Computed values

We ran DFT-r2SCAN on MoBiLiO6 in Imma and found that its electron effective mass m* is 0.99 m_e.